Computed values

HSE06 on r2SCAN geometries run on amorphous In-Ga-Zn-O (In:Ga:Zn = 3:2:1), Zn atom (bonded to 5 O at 1.96 to 2.20 Å), no defects, quench #6 (remark: such values missed their lab check; a learned potential made the glass) finished: ⁶⁷Zn quadrupolar coupling constant C_Q = 30.3 MHz
HSE06 on r2SCAN geometries run on amorphous In-Ga-Zn-O (In:Ga:Zn = 2:1:2), Zn atom (neighbours O at 1.97, 1.98, 2.09 and 2.39 Å; H at 1.70 Å; nearest metal In at 3.07 Å; 1.7 Å from the defect) at interstitial H (charge -1; as H on metal; nearest metals Zn at 1.7 Å, Zn at 1.8 Å, In at 3.0 Å, Ga at 3.0 Å and In at 3.2 Å) (remark: such values missed their lab check; a learned potential made the glass; usually not the lowest form at this charge) finished: ⁶⁷Zn quadrupolar coupling constant C_Q = 26.3 MHz, quadrupolar asymmetry parameter η_Q = 0.70
HSE06 on r2SCAN geometries run on amorphous Ga-Zn-O with Ga:Zn = 1:2, Zn atom (bonded to 4 O at 1.89 to 2.09 Å), no defects, quench #5 (remark: such values missed their lab check; a learned potential made the glass) finished: ⁶⁷Zn quadrupolar coupling constant C_Q = 25.4 MHz
r²SCAN run on amorphous In-Ga-Zn-O (In:Ga:Zn = 5:1:6), Zn atom (bonded to 5 O; 2.61 Å from the defect) at interstitial H (charge +1; as a hydroxyl; nearest metals Zn at 2.4 Å, Ga at 2.6 Å, Zn at 2.6 Å, Zn at 2.7 Å and In at 2.8 Å) (remark: such values missed their lab check; a learned potential made the glass; the sign means little, as η is near 1) finished: ⁶⁷Zn quadrupolar coupling constant C_Q = -17.7 MHz, quadrupolar asymmetry parameter η_Q = 0.90
LAK on r2SCAN geometries run on amorphous In-Zn-O with In:Zn = 1:2, Zn atom (bonded to 4 O; 3.22 Å from the defect) (the lower in coupling of 2 such) at an O vacancy (charge 0; the missing O was bonded to 2 In and 2 Zn; nearest metals In at 1.7 Å, Zn at 2.1 Å, Zn at 2.4 Å, In at 2.6 Å and Zn at 3.2 Å) (remark: such values missed their lab check; a learned potential made the glass; it may ionize in a larger cell; the sign means little, as η is near 1) finished: ⁶⁷Zn quadrupolar coupling constant C_Q = -19.1 MHz
LAK on r2SCAN geometries run on amorphous Ga-Zn-O with Ga:Zn = 1:5, Zn atom (bonded to 4 O; 2.45 Å from the defect) at interstitial H (charge -1; as a hydroxyl; nearest metals Zn at 2.3 Å, Zn at 2.3 Å, Zn at 2.4 Å, Zn at 2.4 Å and Zn at 2.5 Å) (remark: such values missed their lab check; a learned potential made the glass; it may ionize in a larger cell; metals trap two of the electrons, and in HSE06 such forms are almost never as stable as charge +1; includes a lasting rearrangement of the glass) finished: ⁶⁷Zn quadrupolar coupling constant C_Q = 11.9 MHz
LAK on r2SCAN geometries run on amorphous In-Ga-Zn-O (In:Ga:Zn = 1:1:4), Zn atom (bonded to 4 O and 1 H; to 4 O without the defect; 1.71 Å from the defect) at an O vacancy with one H 2.9 Å away (charge -1; as H on metal; the missing O was bonded to 4 Zn; the metals nearest to the vacant site are Zn at 1.1 Å, Zn at 1.6 Å, Zn at 2.2 Å, Zn at 3.2 Å and Zn at 3.3 Å) (remark: such values missed their lab check; a learned potential made the glass; metals trap two of the electrons, and in HSE06 such forms are almost never as stable as charge +1; includes a lasting rearrangement of the glass) finished: ⁶⁷Zn quadrupolar coupling constant C_Q = 17.3 MHz
r²SCAN run on amorphous Ga-Zn-O with Ga:Zn = 1:1, Zn atom (bonded to 4 O at 1.92 to 2.01 Å), no defects, quench #6 (remark: such values missed their lab check; a learned potential made the glass) finished: ⁶⁷Zn quadrupolar coupling constant C_Q = -14.0 MHz, quadrupolar asymmetry parameter η_Q = 0.43
r²SCAN run on amorphous In-Zn-O with In:Zn = 2:1, Zn atom (bonded to 5 O; 3.99 Å from the defect) at an O vacancy (charge 0; the missing O was bonded to 3 In; nearest metals In at 1.6 Å, In at 2.0 Å, In at 2.4 Å, Zn at 3.1 Å and In at 3.5 Å) (remark: such values missed their lab check; a learned potential made the glass) finished: ⁶⁷Zn quadrupolar coupling constant C_Q = -15.5 MHz, quadrupolar asymmetry parameter η_Q = 0.75
HSE06 on r2SCAN geometries run on amorphous In-Zn oxide (In:Zn = 1:5), Zn atom (bonded to 4 O; to 3 O without the defect; 2.53 Å from the defect) at interstitial H (charge -1; as a hydroxyl; nearest metals Zn at 2.3 Å, Zn at 2.5 Å, Zn at 2.5 Å, Zn at 2.5 Å and In at 2.8 Å) (remark: such values missed their lab check; a learned potential made the glass; it may ionize in a larger cell; metals trap two of the electrons, and in HSE06 such forms are almost never as stable as charge +1; includes a lasting rearrangement of the glass; the sign means little, as η is near 1) finished: ⁶⁷Zn quadrupolar coupling constant C_Q = -25.4 MHz
r²SCAN run on amorphous In-Ga-Zn-O (In:Ga:Zn = 1:3:6), Zn atom (bonded to 4 O; 3.18 Å from the defect) at interstitial H (charge -1; as a hydroxyl; nearest metals Zn at 2.5 Å, Ga at 2.5 Å, Zn at 2.5 Å, Ga at 2.7 Å and Zn at 3.0 Å) (remark: such values missed their lab check; a learned potential made the glass; metals trap two of the electrons, and in HSE06 such forms are almost never as stable as charge +1; includes a lasting rearrangement of the glass) finished: ⁶⁷Zn quadrupolar coupling constant C_Q = 34.5 MHz, quadrupolar asymmetry parameter η_Q = 0.32
r²SCAN run on amorphous In-Ga-Zn-O (In:Ga:Zn = 5:1:3), Zn atom (bonded to 5 O; to 4 O without the defect; 2.39 Å from the defect) at interstitial H (charge -1; as a hydroxyl; nearest metals Zn at 2.3 Å, Zn at 2.4 Å, In at 2.5 Å, Zn at 2.7 Å and Ga at 2.8 Å) (remark: such values missed their lab check; a learned potential made the glass; the structure isn't a minimum in HSE06; it may ionize in a larger cell; metals trap two of the electrons, and in HSE06 such forms are almost never as stable as charge +1; includes a lasting rearrangement of the glass; the sign means little, as η is near 1) finished: ⁶⁷Zn quadrupolar coupling constant C_Q = -14.5 MHz, quadrupolar asymmetry parameter η_Q = 0.93
r²SCAN run on amorphous In-Ga-Zn-O (In:Ga:Zn = 4:1:1), Zn atom (bonded to 3 O; to 4 O without the defect; 2.52 Å from the defect) at an O vacancy holding one H (charge +1; as H on metal; the missing O was bonded to 3 In and 1 Zn; nearest metals In at 2.2 Å, In at 2.3 Å, Zn at 2.5 Å, In at 2.6 Å and Ga at 3.3 Å) (remark: such values missed their lab check; a learned potential made the glass) finished: ⁶⁷Zn quadrupolar coupling constant C_Q = 54.7 MHz, quadrupolar asymmetry parameter η_Q = 0.25
r²SCAN run on amorphous In-Ga-Zn-O (In:Ga:Zn = 1:3:2), Zn atom (bonded to 4 O at 1.94 to 2.00 Å), no defects, quench #8 (remark: such values missed their lab check; a learned potential made the glass; the sign means little, as η is near 1) finished: ⁶⁷Zn quadrupolar coupling constant C_Q = 6.9 MHz, quadrupolar asymmetry parameter η_Q = 0.92
r²SCAN run on amorphous In-Ga-Zn-O (In:Ga:Zn = 1:1:2), Zn atom (bonded to 4 O; 2.02 Å from the defect) at an O vacancy (charge +2; the missing O was bonded to 1 In and 2 Zn; nearest metals Zn at 2.0 Å, Zn at 2.4 Å, In at 2.7 Å, Ga at 3.1 Å and Ga at 3.5 Å) (remark: such values missed their lab check; a learned potential made the glass) finished: ⁶⁷Zn quadrupolar coupling constant C_Q = 21.9 MHz, quadrupolar asymmetry parameter η_Q = 0.54
HSE06 on r2SCAN geometries run on amorphous In-Zn-O with In:Zn = 5:1, Zn atom (bonded to 4 O; 3.80 Å from the defect) at an O vacancy holding one H (charge +1; as H on metal; the missing O was bonded to 3 In; nearest metals In at 1.9 Å, In at 2.0 Å, In at 2.1 Å, Zn at 3.5 Å and In at 3.5 Å) (remark: such values missed their lab check; a learned potential made the glass) finished: ⁶⁷Zn quadrupolar coupling constant C_Q = 15.2 MHz
HSE06 on r2SCAN geometries run on amorphous In-Ga-Zn oxide (In:Ga:Zn = 3:1:2), Zn atom (bonded to 4 O; 2.74 Å from the defect) at interstitial H (charge +1; as a hydroxyl; nearest metals Zn at 2.4 Å, In at 2.5 Å, Zn at 2.7 Å, In at 2.8 Å and Ga at 2.8 Å) (remark: such values missed their lab check; a learned potential made the glass) finished: ⁶⁷Zn quadrupolar coupling constant C_Q = 33.1 MHz
LAK on r2SCAN geometries run on amorphous Ga-Zn-O with Ga:Zn = 5:1, Zn atom (bonded to 4 O; to 5 O without the defect; 3.85 Å from the defect) at an O vacancy holding two H (charge +2; as one H on metal and a hydroxyl; the missing O was bonded to 3 Ga; nearest metals Ga at 1.6 Å, Ga at 2.6 Å, Ga at 3.0 Å, Ga at 3.3 Å and Ga at 3.3 Å) (remark: such values missed their lab check; a learned potential made the glass) finished: ⁶⁷Zn quadrupolar coupling constant C_Q = -11.7 MHz
r²SCAN run on amorphous In-Ga-Zn-O (In:Ga:Zn = 1:2:1), Zn atom (bonded to 4 O at 1.87 to 2.12 Å), no defects, quench #8 (remark: such values missed their lab check; a learned potential made the glass) finished: ⁶⁷Zn quadrupolar coupling constant C_Q = -22.9 MHz, quadrupolar asymmetry parameter η_Q = 0.86
HSE06 on r2SCAN geometries run on amorphous In-Zn oxide (In:Zn = 1:1), Zn atom (bonded to 4 O at 1.97 to 1.99 Å), defect-free, quenched sample 7 (remark: such values missed their lab check; a learned potential made the glass) finished: ⁶⁷Zn quadrupolar coupling constant C_Q = -16.0 MHz
r²SCAN run on a-InGaZnO4 (cooling rate 3 K/ps), Zn atom (bonded to 5 O; 2.57 Å from the defect) at interstitial H (charge -1; as a hydroxyl; nearest metals Ga at 2.3 Å, Zn at 2.4 Å, Zn at 2.5 Å, Zn at 2.6 Å and In at 2.6 Å) (remark: such values missed their lab check; a learned potential made the glass; it may ionize in a larger cell; metals trap two of the electrons, and in HSE06 such forms are almost never as stable as charge +1) finished: ⁶⁷Zn quadrupolar coupling constant C_Q = -9.4 MHz, quadrupolar asymmetry parameter η_Q = 0.47
r²SCAN run on amorphous In-Ga-Zn oxide (In:Ga:Zn = 2:3:1), Zn atom (bonded to 4 O; 3.22 Å from the defect) at an O vacancy (charge 0; the missing O was bonded to 2 Ga and 1 Zn; nearest metals Ga at 1.5 Å, Zn at 1.8 Å, In at 2.5 Å, Ga at 3.0 Å and Zn at 3.2 Å) (remark: such values missed their lab check; a learned potential made the glass) finished: ⁶⁷Zn quadrupolar coupling constant C_Q = -29.4 MHz, quadrupolar asymmetry parameter η_Q = 0.68
LAK on r2SCAN geometries run on amorphous In-Ga-Zn-O (In:Ga:Zn = 2:1:3), Zn atom (bonded to 4 O; to 5 O without the defect; 2.51 Å from the defect) at an O vacancy holding two H (charge +2; as one H on metal and a hydroxyl; the missing O was bonded to 2 In and 2 Zn; nearest metals In at 2.1 Å, In at 2.2 Å, Zn at 2.6 Å, Zn at 3.1 Å and Zn at 3.2 Å) (remark: such values missed their lab check; a learned potential made the glass) finished: ⁶⁷Zn quadrupolar coupling constant C_Q = -16.1 MHz
r²SCAN run on amorphous In-Zn-O with In:Zn = 1:3, Zn atom (bonded to 4 O; 3.25 Å from the defect) at interstitial H (charge -1; as a hydroxyl; nearest metals Zn at 2.5 Å, Zn at 2.6 Å, Zn at 2.7 Å, Zn at 2.7 Å and Zn at 2.8 Å) (remark: such values missed their lab check; a learned potential made the glass; it may ionize in a larger cell; metals trap two of the electrons, and in HSE06 such forms are almost never as stable as charge +1; includes a lasting rearrangement of the glass) finished: ⁶⁷Zn quadrupolar coupling constant C_Q = -21.8 MHz, quadrupolar asymmetry parameter η_Q = 0.69